With r²SCAN+D3(BJ), we obtain for Sn2S2SeTe [P3m1] (under biaxial strain of +0.75% in the (0001) plane) a density of states within about 0.2 eV of the Fermi energy of 0.213 states/eV per atom.